First-principles data

- CFeMn2Sn (P4/mmm): SevenNet-0 (machine-learned potential) softest optical mode frequency at q = 0 (negative if unstable) 69.30 cm^-1
- GeO4Ti (F-43m): rigid-ion Morse (force field) softest optical mode frequency at q = 0 (negative if unstable) 90.14 cm^-1
- Fe3Co2Mn (P-3m1): MACE-MPA-0 (machine-learned potential) softest optical mode frequency at q = 0 (negative if unstable) 142.2 cm^-1
- SrCaZr2O6 (P4/mmm): MACE-MPA-0+D3(BJ) (machine-learned potential) softest optical mode frequency at q = 0 (negative if unstable) -144.6 cm^-1
- Ge2Si2Ti3W (Pm): MACE-MPA-0 (machine-learned potential) (remark: doubtful: it relaxed to a cell whose proportions differ from the given one's by over 8%) softest optical mode frequency at q = 0 (negative if unstable) 76.86 cm^-1
- Cd4O4SbY (P4/mmm), external pressure of 7.5 GPa: GGA-PBE softest optical mode frequency at q = 0 (negative if unstable) 16.63 cm^-1
- ordered Cd0.5Zn0.5Se (R3m), under biaxial strain of +2% in the (0001) plane, other dimensions fixed: Stillinger-Weber (force field) softest optical mode frequency at q = 0 (negative if unstable) 72.97 cm^-1
- As2STe2 (R3m): PBE+D3(BJ) softest optical mode frequency at q = 0 (negative if unstable) -49.04 cm^-1
- PdAu2Sn (F-43m): MACE-MPA-0 (machine-learned potential) softest optical mode frequency at q = 0 (negative if unstable) 79.77 cm^-1
- Ge2W (I4/mmm): r²SCAN softest optical mode frequency at q = 0 (negative if unstable) 168.2 cm^-1
- NTa (P6_3/mmc), keeping the MoN lattice: GGA-PBEsol softest optical mode frequency at q = 0 (negative if unstable) 120.9 cm^-1
- In2GaAsSb2 (P3m1): RPBE softest optical mode frequency at q = 0 (negative if unstable) 35.25 cm^-1
- Hf2O7ScY (C2): MACE-MPA-0+D3(BJ) (machine-learned potential) softest optical mode frequency at q = 0 (negative if unstable) 51.33 cm^-1
- GeSi3 (P3m1), -2% biaxial strain in the (10-10) plane: GFN1-xTB (tight binding) softest optical mode frequency at q = 0 (negative if unstable) 69.09 cm^-1
- ordered Zn0.5Cd0.5SnO2 (Amm2): MACE-MPA-0 (machine-learned potential) softest optical mode frequency at q = 0 (negative if unstable) -62.14 cm^-1
- ordered Sn0.5Ge0.5O (P4/nmm), (001) biaxial strain, ε = +1.5%: r²SCAN+rVV10 softest optical mode frequency at q = 0 (negative if unstable) -75.69 cm^-1